O diffusion along the bcc Nb Σ3[1-10](112) STGB; DFT-PBEsol (remark: the same calculation in r2SCAN missed its lab check); energy change on segregation from the lowest-energy site in bulk Nb (negative if energetically favourable) -0.29 eV